Computed values

| Compound | Symmetry | Case | Method | Remark | Result |
|---|---|---|---|---|---|
| CaLi2Al | P63/mmc, no. 194 | - | DFT-PBEsol | - | computed band gap 0.00 eV |
| Ca6Cd2N | Fm-3m | -1% biaxial strain in the (111) plane | DFT (r2SCAN) | - | volume 28.2 Å³/atom |
| ordered PbS0.5Se0.5 | - | atomically thin sheet, in-plane strain: +0.8%, biaxial | DFT (LDA) | doubtful | electron affinity 3.33 eV |
| Sn3GeO8 | Immm | -2.4% biaxial strain in the (001) plane | AM05 | - | computed smallest direct gap 1.563 eV |
| NbMoTe4 | - | atomically thin sheet | DFT (LDA) | - | density of states within about 0.2 eV of the Fermi level 0.789 states/eV per atom |
| ordered In0.5Al0.5P0.5Sb0.5 | P-4m2, no. 115 | lattice parameters set to GaAlPSb values | DFT-PBEsol | - | elastic constant C33 113.3 GPa; elastic constant C44 6.29 GPa; Poisson's ratio (Hill average) 0.429; longitudinal speed of sound in a polycrystal 4.705 km/s; transverse speed of sound in a polycrystal 1.661 km/s; elastic Debye temperature 193.9 K |
| AuSb3O6 | P2/m, no. 10 | under an applied pressure of 10 GPa | DFT (r2SCAN) | - | hole mass (harmonic mean over directions) 2.147 m_e |
| CaTiF6 | Fm-3m, no. 225 | +1% equibiaxial strain in (001) | DFT-PBEsol | - | energy relative to the unstrained cell 1.723 meV/atom; mean in-plane stress, positive in tension 1.576 GPa |